Simulation summary

Q: What does SevenNet-0 (machine-learned potential) give for PdNi3GeSi3 (#146) (ε_[11-20] = -1%, uniaxial)?
A: The energy relative to the unstrained structure is 0.242 meV per atom and the uniaxial stress (tension positive) is -0.627 GPa.

Q: What does MACE-MPA-0 (machine-learned potential) give for BaCuBiS3 (#11) (ε_[010] = -0.75%, uniaxial)?
A: The energy relative to the unstrained structure is 0.325 meV per atom and the uniaxial stress (tension positive) is -0.535 GPa.

Q: What does r2SCAN give for Li2PbSnS2Se2 (#3) (ε_biax = +1.5% in the (001) plane)?
A: The energy relative to the unstrained structure is 1.577 meV per atom and the mean biaxial stress (tension positive) is 0.757 GPa.

Task: estimate the PBEsol result for CuHg2AlSe4 (#8) (+2% uniaxial deformation along [001], cell otherwise fixed).
Answer: energy relative to the unstrained structure 1.965 meV per atom and uniaxial stress (tension positive) 1.308 GPa

Q: What does PET-OMat-S (machine-learned potential) give for Al4ZrTi2O12 (#148) (ε_[11-20] = -1.5%, uniaxial)?
A: The energy relative to the unstrained structure is 1.980 meV per atom and the uniaxial stress (tension positive) is -4.177 GPa.

Task: estimate the PBEsol result for delafossite YCuO2 (#166) (ε_biax = +1.2% in the (10-10) plane).
Answer: energy relative to the unstrained structure 3.102 meV per atom and mean biaxial stress (tension positive) 3.062 GPa

Task: estimate the Stillinger-Weber (force field) result for Cd2Hg3S2Se3 (#8) (ε_biax = -2.4% in the (100) plane).
Answer: energy relative to the unstrained structure 9.876 meV per atom and mean biaxial stress (tension positive) -2.501 GPa

Q: What does r2SCAN give for HfSiO4 (#141) (ε_biax = +1% in the (001) plane)?
A: The energy relative to the unstrained structure is 2.542 meV per atom and the mean biaxial stress (tension positive) is 4.122 GPa.

Q: What does PET-OMat-S (machine-learned potential) give for Mn3FeCo2Ni6 (#25) (ε_biax = +1% in the (001) plane)?
A: The energy relative to the unstrained structure is 2.342 meV per atom and the mean biaxial stress (tension positive) is 3.268 GPa.

Task: estimate the CHGNet 0.3.0 (machine-learned potential) result for Pt8SeS7 (#1) (ε_[010] = -0.8%, uniaxial).
Answer: energy relative to the unstrained structure 0.166 meV per atom and uniaxial stress (tension positive) -0.348 GPa

Task: estimate the PET-OMat-S (machine-learned potential) result for a sheet of TiCl3 (+4% uniaxial strain along a shortest lattice vector, other dimensions held).
Answer: energy relative to the unstrained structure 3.682 meV per atom and uniaxial stress (tension positive) 0.790 N/m

Q: What does HSE06+D3 give for Hf3Br2Cl4 (#156) ((0001) in-plane biaxial strain of -2.25%, no out-of-plane cell relaxation) (remark: doubtful: two programs disagree under rev-vdW-DF2)?
A: The energy relative to the unstrained structure is 14.09 meV per atom.

Task: estimate the OFR2 result for B2 IrAl (#221) (ε_[001] = +0.75%, uniaxial).
Answer: energy relative to the unstrained structure 0.656 meV per atom and uniaxial stress (tension positive) 1.653 GPa

Task: estimate the PET-OMAD-S (machine-learned potential) result for NaLiSc2S4 (#156) (ε_biax = -4.5% in the (0001) plane).
Answer: energy relative to the unstrained structure 35.55 meV per atom and mean biaxial stress (tension positive) -7.188 GPa

Q: What does PBEsol give for Sr2HfTiO6 (#87) (shear strain of +1.5% between the [001] and [110] directions)?
A: The energy relative to the unstrained structure is 0.484 meV per atom and the σ_shear is 1.120 GPa.

Q: What does PET-MAD-S 1.6 (machine-learned potential) give for Pb3CdSe4 (P4/mmm) (-1.5% uniaxial strain along [110])?
A: The energy relative to the unstrained structure is 2.206 meV per atom and the uniaxial stress (tension positive) is -1.731 GPa.

Q: What does SevenNet-0+D3(BJ) (machine-learned potential) give for Sb3S3O2 (#139) (ε_biax = -1.5% in the (001) plane)?
A: The energy relative to the unstrained structure is 4.326 meV per atom and the mean biaxial stress (tension positive) is -2.457 GPa.

Task: estimate the PET-OMAD-S+D3(BJ) (machine-learned potential) result for Na2SiMoN4 (I-4) (+3% biaxial strain in the (001) plane).
Answer: energy relative to the unstrained structure 8.736 meV per atom and mean biaxial stress (tension positive) 3.406 GPa

Task: estimate the PET-OMat-S (machine-learned potential) result for Ru6Ag6CuNi3 (#42) (shear strain of +4.5% between the [001] and [100] directions).
Answer: energy relative to the unstrained structure 3.800 meV per atom and σ_shear 1.855 GPa

Task: estimate the PBEsol result for antifluorite Mg2Si (ε_[111] = +1.6%, uniaxial).
Answer: energy relative to the unstrained structure 1.640 meV per atom and uniaxial stress (tension positive) 1.680 GPa

Q: What does r2SCAN give for chalcopyrite ZnGeP2 (I-42d) (+1% uniaxial strain along [110])?
A: The energy relative to the unstrained structure is 0.831 meV per atom and the uniaxial stress (tension positive) is 1.375 GPa.

Task: estimate the AM05 result for Ta2O5 (#12) (shear strain of +4.5% between the [001] and [010] directions).
Answer: energy relative to the unstrained structure 2.541 meV per atom and σ_shear 1.000 GPa

Task: estimate the r2SCAN+D3(BJ) result for C4H9NO2Se (#2) (ε_[010] = -1%, uniaxial).
Answer: energy relative to the unstrained structure 0.132 meV per atom and uniaxial stress (tension positive) -0.500 GPa

Task: estimate the PET-OMAD-S (machine-learned potential) result for Zr4NiPt3Ge4 (Pm) (-1.5% uniaxial strain along [010]).
Answer: energy relative to the unstrained structure 1.682 meV per atom and uniaxial stress (tension positive) -2.236 GPa

Q: What does r2SCAN+D3(BJ) give for tetragonal SnO (+2.4% uniaxial deformation along [110], cell otherwise fixed)?
A: The energy relative to the unstrained structure is 5.780 meV per atom and the uniaxial stress (tension positive) is 4.406 GPa.

Task: estimate the EAM (force field) result for Ti2W10Al3Cu (Fmm2) (+4.5% biaxial strain in the (001) plane).
Answer: energy relative to the unstrained structure 96.44 meV per atom and mean biaxial stress (tension positive) 19.57 GPa

Task: estimate the SevenNet-l3i5 (machine-learned potential) result for Ta5Nb (#164) (ε_[0001] = -0.75%, uniaxial).
Answer: energy relative to the unstrained structure 0.106 meV per atom and uniaxial stress (tension positive) -0.250 GPa

Task: estimate the r2SCAN result for scheelite-type SrWO4 (shear strain of +4.5% between the [001] and [100] directions).
Answer: energy relative to the unstrained structure 3.245 meV per atom and σ_shear 1.544 GPa

Task: estimate the MEAM (force field) result for tetrataenite (NiFe) (ε_[110] = +2.25%, uniaxial).
Answer: energy relative to the unstrained structure 1.487 meV per atom and uniaxial stress (tension positive) 1.861 GPa

Task: estimate the MACE-MPA-0 (machine-learned potential) result for La2Ni2Au (#65) ((001) in-plane biaxial strain of -2.4%, no out-of-plane cell relaxation).
Answer: energy relative to the unstrained structure 12.62 meV per atom and mean biaxial stress (tension positive) -4.091 GPa

Task: estimate the EAM (force field) result for theta-Al2Cu (-2.25% uniaxial deformation along [100], cell otherwise fixed).
Answer: energy relative to the unstrained structure 5.009 meV per atom and uniaxial stress (tension positive) -4.848 GPa

Q: What does SevenNet-l3i5 (machine-learned potential) give for LaTeO (#64) ((001) in-plane biaxial strain of +1.5%, no out-of-plane cell relaxation)?
A: The energy relative to the unstrained structure is 4.920 meV per atom and the mean biaxial stress (tension positive) is 2.170 GPa.